Simulation summary

- F₄NaY (space group R-3m): HSE06@PBE theoretical lowest direct band-gap energy E_dir 9.022 eV
- Fe₃Pd₂ (space group I4/mmm): DFT-r2SCAN density of electronic states g(E) within roughly 0.2 eV on either side of the Fermi level 0.637 states/eV per atom, spin polarisation in the vicinity of the Fermi level -63.32 %, largest atomic spin magnetic moment 3.102 μ_B
- Ca3Ag3SbPAs (space group P-6), -1% biaxial strain in the (0001) plane: DFT-PBEsol a-axis length 7.086 Å, unit-cell edge length c 4.339 Å, density 5.910 g/cm3, mean NN distance 2.770 Å, minimum first-shell coordination distance d_min of Sb 2.795 Å, distance from antimony to the furthest atom in its first coordination sphere 3.104 Å
- NaPSn (space group P6₃mc), +3% biaxial strain in the (10-10) plane: DFT-PBE average volume per atom 27 A^3/atom
- RhAl5 (space group Amm2), +3% uniaxial strain along [010], other dimensions held: DFT-PBEsol mean NN distance 2.669 Å, minimum first-shell coordination distance d_min of Al 2.612 Å, distance from aluminum to the furthest atom in its first coordination sphere 3.052 Å
- PtAg (space group P-6m2): DFT-PBEsol average volume per atom 16 A^3/atom
- Co₂MoW (space group Cmmm): PET-OMat-S (machine-learned potential) formation enthalpy 0.0 eV per atom
- TaMoSe3Te, sheet: DFT (LDA) (remark: doubtful) vacuum work function 5.7 eV
- inverse trirutile Cr₂O₆W, no spin: RPBE (remark: doubtful: it includes the strain energy of another functional's geometry) energy difference ΔE relative to the ferromagnetically initialised solution 1041 meV per Cr atom
- hcp Fe (space group P63/mmc), +3% uniaxial strain along [11-20], other dimensions held: EAM (force field) (remark: without LO-TO splitting) highest-frequency Γ mode without LO–TO splitting 203 cm^-1
- Al₂BeO₄ (space group Pnma): HSE06@PBE theoretical energy gap 7.9 eV; vs experimental value: band gap 9.0 eV (chrysoberyl, single crystal)
- HfNi₂Si₄Zr (space group Pm): PET-OMat-S (machine-learned potential) Voigt–Reuss–Hill shear modulus 59.18 GPa, Hill-averaged Young's modulus 155.7 GPa